Computed values

| compound | space group | theory | remark | formation energy referenced to the I4/mcm phases of SrTiO3 and SrZrO3 [meV/atom] |
|---|---|---|---|---|
| ordered SrZr0.5Ti0.5O3 | I4/m | r2SCAN+D3(BJ)-ATM | doubtful: the cell and its end members may not have kept one structure | 9.070 |